AgCd2GaSe4 (I-42m) was studied in vdW-DF-cx, where its hole mass (harmonic mean over directions) equals 0.129 m_e. Within LDA, α-Li$_{2}$O (+4.5% uniaxial strain along [111], other dimensions held) is found to have a hole mass (harmonic mean over directions) of 1.385 m_e, an energy relative to the unstrained cell of 7.819 meV/atom and a uniaxial stress, positive in tension of 6.857 GPa. CuHg$_{2}$GaSeS$_{3}$ (P1) was studied in HSE06, where its hole mass (harmonic mean over directions) equals 0.284 m_e. CsRb$_{2}$Br$_{3}$F$_{6}$ (C2/m) was studied in mBEEF, where its hole mass (harmonic mean over directions) equals 3.394 m_e. Within r2SCAN, LaAlWO$_{6}$ (P312) (remark: doubtful) is found to have a hole mass (harmonic mean over directions) of 1.595 m_e. Within LDA, NaAg$_{3}$ZrSe$_{4}$ (P$\bar{4}$3m) is found to have a hole mass (harmonic mean over directions) of 0.565 m_e. Cs$_{2}$GeCl$_{4}$Br$_{2}$ (I4/mmm) was studied in r2SCAN (remark: doubtful), where its hole mass (harmonic mean over directions) equals 1.579 m_e. Ca$_{2}$MgO$_{3}$ (P$\bar{3}$m1) was studied in r2SCAN, where its hole mass (harmonic mean over directions) equals 0.945 m_e. In$_{4}$Al$_{4}$PAs$_{7}$ (R3m) was studied in r2SCAN, where its hole mass (harmonic mean over directions) equals 0.231 m_e. Within PBEsol, CaGa$_{2}$P$_{2}$O$_{7}$ (R32) is found to have a hole mass (harmonic mean over directions) of 1.863 m_e. BaCaAg2AsP (C2/m) was studied in r²SCAN+D3(BJ)-ATM+SOC, where its hole mass (harmonic mean over directions) equals 0.091 m_e. Mg$_{2}$PbS$_{3}$ (P$\bar{3}$m1) was studied in r2SCAN, where its hole mass (harmonic mean over directions) equals 0.422 m_e. Within r2SCAN, BaMgTe$_{2}$ (R$\bar{3}$m) is found to have a hole mass (harmonic mean over directions) of 0.344 m_e. MgGaPO (Pca2$_{1}$) was studied in r2SCAN, where its hole mass (harmonic mean over directions) equals 2.401 m_e. MgCdZn2Te2S2 (P2) was studied in WC, where its hole mass (harmonic mean over directions) equals 0.301 m_e and its energy of mixing from MgCdZn2S4 and MgCdZn2Te4 in the P-42m structure equals 47.53 meV/atom. Sr$_{4}$CdHgP$_{2}$As$_{2}$ (Pm) was studied in MN12-L, where its hole mass (harmonic mean over directions) equals 0.141 m_e.